First-principles data

With DFT (r2SCAN), we obtain for Sc2Cu4Zn3 intermetallic (C2/m) a plasma energy ħω_p of 4.47 eV, an rms Fermi velocity ⟨v_F²⟩^(1/2) of 4.87 ×10⁵ m/s, an interconnect figure of merit ρλ of 12.8 ×10⁻¹⁶ Ω m², a ħω_p,min of 4.02 eV, a largest principal plasma frequency of 4.79 eV and a resistivity scaling figure of merit ρλ for the best axis of 11.3 ×10⁻¹⁶ Ω m².